First-principles data

At the DFT-HSE06 level, AlBN2 (P3m1) shows a theoretical Eg (direct) of 6.569 eV.

According to DFT-PBEsol, a Pt dopant on a Ni site in CoNi2Si6 (P-3m1, #164) (on 1 of 8 sublattice sites) has an energy of substitution of 0.12 eV.